Computed values

crystal	space group	method	result
tetragonal intermetallic BaLa2Mg3	P4/mmm, no. 123	r²SCAN	volume 34.6 Å³/atom
orthorhombic ordered Rb0.5Li0.5BH4	Cmc2_1, no. 36	r²SCAN+SOC	r2SCAN gap with the coupling 6.31 eV
tetragonal intermetallic Zr2PtIn	P4/mmm, no. 123	r²SCAN	reflectance (450 nm) 46 %; reflectance (550 nm) 47 %; reflectance (633 nm) 48 %; reflectance (650 nm) 48 %
monoclinic barium aluminum silicide (Ba2Al3Si2)	C2/m, no. 12	r²SCAN	formation energy -0.31 eV/atom